Calculated properties

| crystal | system | functional | remark | log10 k_HPL at 100 °C (k in cm³/molecule/s) | log10 k_HPL at 200 °C (k in cm³/molecule/s) | log10 k_HPL at 300 °C (k in cm³/molecule/s) | log10 k_HPL at 400 °C (k in cm³/molecule/s) |
|---|---|---|---|---|---|---|---|
| the gas-phase silylation SnCl4 + SiHCl3 → Sn(SiCl3)Cl3 + HCl | - | transition-state theory with Eckart tunneling on ωB97M-V//ωB97X-D3(BJ) | not checked against measurements | -45.9 | -39.3 | -35.0 | -31.9 |
| the gas-phase ligand exchange HfI4 + Al(CH3)3 → Hf(CH3)I3 + Al(CH3)2I | - | transition-state theory with Eckart tunneling on ωB97M-V//ωB97X-D3(BJ) | not checked against measurements; a lower saddle may exist; one step's saddle wasn't found in DFT; overstated, as the saddle lies below the reactants | -14.9 | -14.8 | -14.7 | -14.5 |
| gas-phase oxidative addition NbCp(CO)3 + H2 → NbH2Cp(CO)3 | - | transition-state theory with Eckart tunneling on ωB97M-V//ωB97X-D3(BJ) | this method missed its lab check on rates; in ωB97M-V at 300 °C it's limited by collisions, so only an upper bound; overstated, as the saddle lies below the reactants; may be far slower at low pressure | -8.8 | -8.8 | -8.7 | -8.7 |
| the gas-phase abstraction TaBr5 + H → TaBr4 + HBr | - | transition-state theory with Eckart tunneling on r2SCAN-D4//ωB97X-D3(BJ) | not checked against measurements; strong spin-orbit coupling is left out | -8.9 | -9.1 | -9.1 | -9.2 |
| the gas-phase reaction Mo(CO)5 + SiF(OH)(OSiH3)2 → MoH(OSiF(OSiH3)2)(CO)5 | second reactant: a molecular model of a silanol beside a fluoride; surface modeled: silica | transition-state theory with Eckart tunneling on ωB97M-V//ωB97X-D3(BJ) | not checked against measurements | -25.3 | -23.6 | -22.3 | -21.5 |
| gas-phase reaction SiCl3(CH2CH2CH3) + Si(OH)(OSiH3)3 → SiCl2(OH)(CH2CH2CH3) + SiCl(OSiH3)3 | second reactant: a molecular model of a lone silanol; surface modeled: silica | transition-state theory with Eckart tunneling on ωB97M-V//ωB97X-D3(BJ) | not checked against measurements; part of the path wasn't followed, so the barrier may be higher; a lower saddle may exist | -29.1 | -26.8 | -25.2 | -24.0 |
| the gas-phase insertion SiCl4 + SiCl2 → Si2Cl6 | - | transition-state theory with Eckart tunneling on r2SCAN-D4//ωB97X-D3(BJ) | the same calculation in ωB97M-V missed its lab check on rates; may be far slower at low pressure | -19.9 | -18.8 | -18.0 | -17.5 |
| the gas-phase protolysis AlH(CH3)2 + H2O2 → Al(CH3)2(OOH) + H2 | - | transition-state theory with Eckart tunneling on CCSD(T)//ωB97X-D3(BJ) | the same calculation in ωB97M-V missed its lab check on rates; overstated, as the saddle lies below the reactants | -12.1 | -12.4 | -12.7 | -12.8 |
| the gas-phase ligand exchange Ir(hfac)(CO)2 + AlH3 → IrH(CO)2 + AlH2(hfac) | hfac: hexafluoroacetylacetonate | transition-state theory with Eckart tunneling on PBE0-D3(BJ)//ωB97X-D3(BJ) | not checked against measurements; overstated, as the saddle lies below the reactants; the pair may be trapped as a complex | -10.5 | -11.1 | -11.4 | -11.7 |
| the gas-phase oxidative addition Rh(acac)(CO) + CH3OH → RhH(CH3O)(acac)(CO) | acac: acetylacetonate | transition-state theory with Eckart tunneling on PW6B95-D3(BJ)//ωB97X-D3(BJ) | the same calculation in ωB97M-V missed its lab check on rates; may be far slower at low pressure | -17.4 | -16.9 | -16.5 | -16.2 |
| the gas-phase protolysis WF6 + CH3OH → W(CH3O)F5 + HF | - | transition-state theory with Eckart tunneling on PBE0-D3(BJ)//ωB97X-D3(BJ) | the same calculation in ωB97M-V missed its lab check on rates | -21.6 | -20.0 | -18.9 | -18.1 |
| the gas-phase ligand exchange Rh(CH2CHCH2)(CO)2 + AlH3 → RhH(CO)2 + AlH2(CH2CHCH2) | - | transition-state theory with Eckart tunneling on PW6B95-D3(BJ)//ωB97X-D3(BJ) | not checked against measurements; in ωB97M-V at 300 °C it's limited by the products' separation, so only an upper bound; overstated, as the saddle lies below the reactants | -18.8 | -16.2 | -14.5 | -13.3 |